crystal  symmetry  case  theory  volume per atom [Å³/atom]
zinc-blende SiGe  F-43m  -  SCAN  21
VWSe4  Cmmm  -  PBEsol  20
K6MnO4  No. 186  FM state  PBEsol  18
TiNbAlC  P-3m1  +3.6% uniaxial strain along [0001]  PBE  15